Calculated properties

EV93 predicts that a neutral Zn vacancy (V_Zn) in monoclinic Ba2 Cl2 O2 Zn1 (C2/m) (28-atom host supercell) has a net spin moment of the cell of 1.982 μB and a largest spin moment on one atom of 0.697 μB. HLE16 predicts that Sn replacing Se (Sn_Se) in chalcopyrite copper aluminum diselenide (1 of 16 replaced) has a net spin moment of the cell of 1.996 μB and a largest spin moment on one atom of 0.674 μB. AM05 predicts that Lu substituting for Nb in fergusonite LaNbO4 (C2/c) (1 in 4) has a net spin moment of the cell of 2 μB and a largest spin moment on one atom of 0.486 μB. PBEsol+SOC predicts that Ti substituting for In in InAl3P4 (R3m) (1 in 4) has a net spin moment of the cell of 1.004 μB, a largest spin moment on one atom of 0.689 μB and a largest orbital moment on one atom, in size of 0.027 μB.